First-principles data

Formula & Space group & Functional & Remark & Formation energy [eV/atom] \\
\hline
Ge2SnN4 & Cc, #9 & PBEsol & doubtful & 0.1 \\